Computed values

As1 La3 Te3 [P21/m] was studied in r2SCAN+rVV10, where its density equals 5.66 g/cm³, its energy above competing phases equals 112 meV/atom and its cohesive energy equals 5.08 eV/atom.

As1 Sn1 Te3 [R3m] was studied in rev-vdW-DF2, where its energy of formation equals -0.10 eV per atom.

the sigma-Ni2P2O7 (010) surface was studied in the study of adsorption in HSE06+D4 (starting from r2SCAN's structures), where its adsorption energy of H by HSE06+D4 equals 1.40 eV.

Within r²SCAN, the Hf1 O6 Si2 (111) surface [C2/c] is found to have a surface energy of 1.31 J/m².

The (101) surface of Mn2Ni [I4/mmm] was studied in r²SCAN, where its work function equals 3.57 eV.

Cu1 Nb1 Si1 [P4/nmm] was studied in r²SCAN, where its shear modulus equals 108 GPa and its Young's modulus equals 275 GPa.

the In1 Pd7 (114) surface [I4/mmm] was studied in r²SCAN, where its adsorption energy of O by r2SCAN equals 1.12 eV.

Within HSE06, In1 S3 Sb1 [Pnma] is found to have a calculated least direct gap of 2.27 eV.

The (101) surface of BaSn2Br6 [P21/c] was studied in r2SCAN+rVV10, where its semilocal ionisation energy equals 6.43 eV and its semilocal electron affinity equals 3.13 eV.

the Al4 K1 Na3 S6 (001) surface [C2/m] was studied in r2SCAN+rVV10, where its surface energy equals 0.62 J/m².

Fe2 Ge2 N1 Na2 [C2/m] was studied in r²SCAN, where its calculated band gap equals 0.00 eV.

Cu3 S8 Ta2 Tl3 [C2] was studied in HSE06, where its calculated band gap equals 2.74 eV.

Within r2SCAN+rVV10, the (103) surface of CuGeAsTe [I212121] is found to have a surface energy of 0.66 J/m².

Within the study of doping limits (r2SCAN, against HSE06's band edges), Ag1 Cu1 Sn1 Te4 Zn1 [I-4] is found to have a p-type doping limit above the valence-band top of 0.06 eV and a n-type doping limit below the conduction-band bottom of 0.424 eV.

Cd2 Mg1 Te4 Zn1 [I-4] was studied in r2SCANh, where its net moment equals 0.00 μB per atom.

the Hg7 In32 Se24 Tc1 (011) surface [P1] was studied in r2SCAN+rVV10, where its surface energy equals 0.41 J/m².

Within r²SCAN, the Bi7 O24 Pr1 Ti6 (010) surface [P1] is found to have a surface energy of 1.08 J/m².

Zn-site Na (Na_Zn) in As4 Be1 Si2 Zn1 [I-4] was studied in the study of a defect (r2SCAN, against HSE06's band edges), where its defect's formation energy in mid-gap, under the growth that favours it equals 1.51 eV and its defect's formation energy in mid-gap on its cheapest site, under the growth that favours it equals 1.51 eV.

Within r²SCAN, Mo2 Nb1 O6 [P42/mnm] is found to have a net moment of 0.00 μB per atom.

Within r²SCAN, the B2 C1 Ni2 Tb1 (213) surface [I4/mmm] (treated as non-magnetic) is found to have a work function of 3.69 eV.

Within r²SCAN, Ca1 Nb3 O6 [Immm] is found to have a shear modulus of 95 GPa and a Young's modulus of 244 GPa.

C2 Pb1 Ti3 [P63/mmc] was studied in r²SCAN, where its energy of formation equals -0.81 eV per atom.

Within the study of adsorption in HSE06+D4 (starting from r2SCAN's structures), the Os1 Si1 Zr1 (101) surface [Pnma] is found to have an adsorption energy of H by HSE06+D4 of -1.34 eV.

Within r²SCAN, the In2 Mg1 O4 (001) surface [P4122] (against: GaN) (remark: about 0.4 eV more on a face of like energy) is found to have a semilocal ionisation energy of 6.44 eV and a semilocal electron affinity of 4.34 eV.